Computed values

When Ca3Sb2P (P-62m) is calculated with MACE-MPA-0 (machine-learned potential), the bulk modulus B_0 is 39 GPa.

We ran rVV10 on NbS2H (R3m, rhombohedral) and found that its bulk modulus B_0 is 58 GPa.

When the magnesium tin beryllium selenide Mg2SnBeSe4 (C2/m, monoclinic) is calculated with PET-OMat-S+D3(BJ) (machine-learned potential), the bulk modulus B_0 is 64 GPa.

When Ca2GeO4 (dicalcium germanate) (P2_1/c, monoclinic) is calculated with rigid-ion Morse (force field), the bulk modulus B_0 is 91 GPa.